Computed values

At the r2SCAN level, TaFe₂B₄ (space group Immm) shows a formation energy of -0.45 eV per atom.

According to r2SCAN with spin-orbit coupling, self-consistent, ThHf2Fe9 (space group R3m) has a self-consistent anisotropy constant K in r2SCAN of 7.88 MJ/m³ and a self-consistent anisotropy energy per magnetic atom in r2SCAN of 0.968 meV.

At the r2SCAN level, Ba₂V₂Se₅ (space group P1̄) (remark: the magnetic order is undecided) shows a largest atomic moment of 1.98 μB, a magnetisation of 0.19 T and a lead of parallel spins over the best other order of 1 meV per magnetic atom.

At the r2SCAN+rVV10 level, CuAl (space group P3̄m1) (no spin) shows a density of 5.32 g/cm³, a cohesive energy of 4.11 eV/atom and a states at Fermi level of 0.191 per eV per atom. As measured, CuAl (η, C2/m) has a density of 5.31 g/cm³.

At the r2SCAN+rVV10 level, SrRhAs (space group P2₁3) (no spin) shows a shear modulus of 20 GPa and a Young's modulus of 55.8 GPa.

At the r2SCAN level, YNbF6 (space group C2/m) shows a density of 4.00 g/cm³ and a cohesive energy of 5.63 eV/atom.

According to r2SCAN, GeSi₂O₂ (space group P222₁) (no spin) has a density of 3.20 g/cm³ and a cohesive energy of 5.52 eV/atom.

According to r2SCAN, the (201̄) surface plane of SrCaCoN₂ (space group C2/m) has a surface energy of 0.67 J/m².

At the r2SCAN level, IrTeO₆ (space group R3̄) shows a density of 7.65 g/cm³, an energy above competing phases of 133 meV/atom and a cohesive energy of 4.00 eV/atom.

At the r2SCAN level, Ag₃ZnO₂ (space group P6₃/mmc) shows a density of 8.89 g/cm³, an energy above competing phases of 146 meV/atom, a cohesive energy of 3.11 eV/atom and a states at Fermi level of 0.36 per eV per atom.

According to the RPA on the spins' coupling (on r2SCAN+U's orbitals), FeCrF₇ (space group I4/m) has a lead of parallel spins by the RPA of -47 meV per magnetic atom.

At the r2SCAN level, Cs₂Hg(TeO₃)₂ (space group C2/m) shows a bulk modulus of 29 GPa.

At the r2SCAN level, Na₄CaTeI₄ (space group I4/mmm) shows a bulk modulus of 21 GPa.

At the r2SCAN level, Hf₃TaFe₈ (space group P3m1) shows a shear modulus of 96 GPa and a Young's modulus of 239 GPa.

At the r2SCAN, Reuss's bound at 300 K level, Nb₅Fe₄Pd (space group C2/m) shows a Reuss bulk modulus at 300 K by r2SCAN of 170.9 GPa.

At the r2SCAN+rVV10 level, InGaSb4 (space group Cm) shows a formation energy of -0.11 eV per atom.

At the r2SCANh level, PrY₃H₆ (space group R3̄m) shows a mass that the first step gives off as H2 of 1.46 %.

According to r2SCAN, LaAu₃Zn₅ (space group P2₁/m) has a density of 10.64 g/cm³, an energy above competing phases of 7 meV/atom, a cohesive energy of 2.85 eV/atom and a states at Fermi level of 0.41 per eV per atom.

According to r2SCAN, ZrMoGa₃ (space group Cmme) has a magnetic moment of 0.00 μB per atom.

At the r2SCAN+U level, MnFeSc₂O₆ (space group P31m) (remark: the magnetic order is undecided) shows a largest atomic moment of 3.87 μB, a magnetisation of 0.04 T and a lead of parallel spins over the best other order of -115 meV per magnetic atom.

At the r2SCAN level, Ca3Fe2B4C4As2 (space group C2) shows a volume of 13.1 Å³ per atom.

According to r2SCAN+rVV10, BiRhO₃ (space group Cmcm) has a formation energy of -1.17 eV per atom.

At the r2SCANh level, CrOsO₄ (space group P2₁/c) shows a formation energy of -1.71 eV per atom.

At the r2SCAN level, the (041) surface plane of ThCo₃ (space group Cmcm) shows a work function of 3.41 eV.

According to r2SCAN, SrSc₂TiS₆ (space group Cmcm) has a formation energy of -2.05 eV per atom.

At the r2SCAN+rVV10 level, Zn₄In₂AsPTe₄ (space group Pmm2) shows a shear modulus of 27 GPa and a Young's modulus of 69 GPa.

According to r2SCAN+U, CuFeSc₂O₅ (space group Pmma) has a bulk modulus of 146 GPa.

At the r2SCAN level, MnGaB (space group Cmcm) shows a shear modulus of 78 GPa and a Young's modulus of 192 GPa.

According to r2SCAN, CaAu (space group Cmcm) has a density of 7.81 g/cm³, an energy above competing phases of -43 meV/atom, a cohesive energy of 3.60 eV/atom and a states at Fermi level of 0.63 per eV per atom.

According to r2SCAN, YMo2N5 (space group P4212) has a formation energy of -0.74 eV per atom.

At the r2SCAN level, ordered Sc₀.₅Ga₀.₅N (space group Pmn2₁) shows a formation energy of -1.37 eV per atom.

At the r2SCAN+rVV10 level, ArSe₂ (space group C2/c) shows a magnetic moment of 0.00 μB per atom.